Calculated properties

When MoCu5 (R32, #155) is calculated with PET-OMat-S (machine-learned potential), the average volume per atom is 12.7 Å³ per atom. We ran PBEsol on TaTi2Nb3Pt2 (C2, #5) and found that its average volume per atom is 16.4 Å³ per atom.